First-principles data

formula; symmetry; functional; remark; result
HfSe2(0001) [P-3m1] grown on Al2O3(0001) [R-3c]; -; r2SCAN+rVV10 with HSE06 band edges; -; "ΔE_v (HfSe2 relative to Al2O3) 1.45 eV; ΔE_c (HfSe2 relative to Al2O3) -5.74 eV"
NdZn(110) [Pm-3m]/Zr3GeO8(001) [I-42m] junction, lattice match 2; -; r2SCAN+rVV10; -; "smallest cross-interface atomic separation 2.36 Å; interface dipole -0.266 eV"
XeF4(11-1) [P2_1/c]/BaSnO3(100) [Pm-3m] junction, lattice match 2; -; r2SCAN+rVV10; -; "separation work 0.838 J m-2; smallest cross-interface atomic separation 1.98 Å; interface dipole 0.580 eV"
vertical PtSe2/PtTe2 heterostructure of monolayers; -; r2SCAN+rVV10 with HSE06 band edges; this method failed a lab check: barrier for holes; ΔE_v (PtTe2 relative to PtSe2) 1.12 eV
CaO2(001) [I4/mmm] grown on ZrO2(001) [P4_2/nmc]; -; r2SCAN+rVV10 with HSE06 band edges; -; "ΔE_v (CaO2 relative to ZrO2) 1.28 eV; ΔE_c (CaO2 relative to ZrO2) 0.698 eV"
CoAl2O4(100) [Fd-3m] grown on BaSnO3(100) [Pm-3m]; -; r2SCAN+rVV10 with HSE06 band edges; -; "ΔE_v (CoAl2O4 relative to BaSnO3) 1.40 eV; ΔE_c (CoAl2O4 relative to BaSnO3) 3.91 eV"
KNbO3/K0.5Na0.5Ta0.75Nb0.25O3 heterostructure, pseudomorphic on K0.5Na0.5Ta0.75Nb0.25O3(001); -; a dielectric-dependent hybrid+SOC; this method failed a lab check: barrier for electrons; ΔE_c (K0.5Na0.5Ta0.75Nb0.25O3 relative to KNbO3) 0.538 eV
Ag(111) [Fm-3m] deposited on Ba5Nb4O15(0001) [P-3m1]; -; r2SCAN+rVV10 with HSE06 band edges; this method failed a lab check: a barrier's change between two metals on one substrate; "electron barrier height 0.512 eV; hole barrier height 3.59 eV"
Yb3Si5 on SiGe(110); -; r2SCAN with HSE06 band edges; -; "electron barrier height 0.587 eV; hole barrier height 0.448 eV"
Zr5Ti3N8; R-3m; DFT (r2SCAN); -; bulk modulus K 266 GPa
Li(111) [Im-3m]/YNi2(111) [Fd-3m] junction, lattice match 3; -; r2SCAN+rVV10; -; "separation work 2.07 J m-2; smallest cross-interface atomic separation 2.46 Å; contact potential difference Φ(Li) − Φ(YNi2) -0.827 eV"
AuSn(10-11) [P6_3/mmc]/HfO2(101) [P4_2/nmc] junction; -; r2SCAN+rVV10; this method failed a lab check: work of separation; separation work 0.634 J m-2
TaNi2(110) [I4/mmm]/Ru(10-10) [P6_3/mmc] junction; -; r2SCAN+rVV10; -; "separation work 5.85 J m-2; smallest cross-interface atomic separation 2.54 Å; contact potential difference Φ(TaNi2) − Φ(Ru) 0.0178 eV"
GaSb(100) [F-43m] grown on MoTe2(0001) [P6_3/mmc], lattice match 2; -; r2SCAN+rVV10 with HSE06 band edges; -; "ΔE_v (GaSb relative to MoTe2) 1.06 eV; ΔE_c (GaSb relative to MoTe2) 0.464 eV"
Fm-3m Cu(111) on Pnma Ca2Ge(100), fit 2; -; r2SCAN+rVV10 with HSE06 band edges; this method failed a lab check: a barrier's change between two metals on one substrate; "electron barrier height 0.269 eV; hole barrier height 0.426 eV"
Rb2HgO2(001) [I4/mmm] grown on CsPbBr3(100) [Pm-3m]; -; r2SCAN+rVV10 with HSE06 band edges; -; "ΔE_v (Rb2HgO2 relative to CsPbBr3) -1.75 eV; ΔE_c (Rb2HgO2 relative to CsPbBr3) 0.621 eV"
Fe3Al2Si4(001) [Cmcm]/Cu(110) [Fm-3m] junction, lattice match 3; -; r2SCAN+rVV10; -; "separation work 3.79 J m-2; smallest cross-interface atomic separation 2.29 Å; contact potential difference Φ(Fe3Al2Si4) − Φ(Cu) 0.188 eV"
amorphous Al0.8Sc0.2O0.91N0.39 on GaN; -; DFT (r2SCAN); a learned potential made the glass; "dielectric film density 3.08 g/cm3; optical permittivity of the dielectric 3.48"
Nb3B4(001) [Immm]/CsPbCl3(110) [Pm-3m] junction, lattice match 2; -; r2SCAN+rVV10; this method failed a lab check: work of separation; separation work 1.47 J m-2
SrH2(100) [Pnma] grown on Ge(111) [Fd-3m]; -; r2SCAN+rVV10 with HSE06 band edges; -; "ΔE_v (SrH2 relative to Ge) -2.08 eV; ΔE_c (SrH2 relative to Ge) 1.46 eV"
SrGd2O4(001) [Pnma]/CaF2(111) [Fm-3m] junction; -; r2SCAN+rVV10; -; "separation work 0.975 J m-2; smallest cross-interface atomic separation 2.32 Å; interface dipole 0.0782 eV"
rhombohedral RhIr; R-3m; DFT (r2SCAN); -; volume per atom 14 Å³/atom
HfH2(112) [I4/mmm]/Sc2O3(100) [Ia-3] junction; -; r2SCAN+rVV10; -; "smallest cross-interface atomic separation 1.94 Å; interface dipole 1.99 eV"
vertical AlOCl/PtSTe heterostructure of monolayers; -; r2SCAN+rVV10 with HSE06 band edges; this method failed a lab check: barrier for holes; ΔE_v (PtSTe relative to AlOCl) 3.98 eV
InSb(110) [F-43m]/NiF2(110) [P4_2/mnm] junction; -; r2SCAN+rVV10; -; "separation work 0.885 J m-2; smallest cross-interface atomic separation 2.28 Å; interface dipole -1.25 eV"
Sb2Te3(0001) [R-3m] grown on SrZn2P2(0001) [P-3m1], lattice match 2; -; r2SCAN+rVV10 with HSE06 band edges; -; "ΔE_v (Sb2Te3 relative to SrZn2P2) -0.0502 eV; ΔE_c (Sb2Te3 relative to SrZn2P2) -1.28 eV"
PdGe(011) [Pnma]/Sb2Te(0001) [P-3m1] junction; -; r2SCAN+rVV10; -; "separation work 0.762 J m-2; smallest cross-interface atomic separation 2.70 Å; contact potential difference Φ(PdGe) − Φ(Sb2Te) 0.328 eV"
HoHg(110) [Pm-3m]/YNiBi(110) [F-43m] junction; -; r2SCAN+rVV10; -; "smallest cross-interface atomic separation 2.73 Å; interface dipole 0.255 eV"
Pnma MoO3(100) on P63mc InN(10-10); -; r2SCAN+rVV10 with HSE06 band edges; -; "ΔE_v (MoO3 relative to InN) -2.25 eV; ΔE_c (MoO3 relative to InN) 0.272 eV"
NbPd3(001) [I4/mmm]/Al5C3N(0001) [P6_3/mmc] junction; -; r2SCAN+rVV10; -; "smallest cross-interface atomic separation 2.24 Å; interface dipole 1.62 eV"
ZnSe(100) [F-43m] grown on MgGeP2(001) [I-42d]; -; r2SCAN+rVV10 with HSE06 band edges; -; "ΔE_v (ZnSe relative to MgGeP2) 0.131 eV; ΔE_c (ZnSe relative to MgGeP2) 0.387 eV"
CaMoO4(112) [I4_1/a] grown on Si(111) [Fd-3m], lattice match 2; -; r2SCAN+rVV10 with HSE06 band edges; -; "ΔE_v (CaMoO4 relative to Si) -4.07 eV; ΔE_c (CaMoO4 relative to Si) -0.363 eV"